demicheleite-(I) (bismuth sulfide iodide) in Pnma, (0 1 0) face, 4.2 Å film
functional: DFT (r2SCAN)
ionization potential: 6.66 eV
measured: BiSI (Pnma): ionisation energy 6.1 eV (approximate, BiOI contamination on sample surface)